First-principles data

Compound & Symmetry & Method & Reflectance (450 nm) [%] & Reflectance (550 nm) [%] & Reflectance (633 nm) [%] & Reflectance (650 nm) [%] \\
\hline
Br3GeLa6Si2 & C2/m & r2SCAN+rVV10 & 35 & 29 & 29 & 28 \\
Rh2RuY5 & Pbam & DFT (r2SCAN) & 54 & 52 & 52 & 52 \\
Al2Th3 & P4/mbm & DFT (r2SCAN) & 72 & 69 & 69 & 69 \\
Hf4InGe7 & I-4m2 & DFT (r2SCAN) & 56 & 57 & 58 & 58 \\